Formula & Space group & Functional & Remark & Density of states within about 0.2 eV of the Fermi level [states/eV per atom] \\
\hline
Ti6RuCu & I4/mmm & rVV10 & doubtful: the average over energy may be far from the value at the Fermi level itself, and can even change the other way & 1.012 \\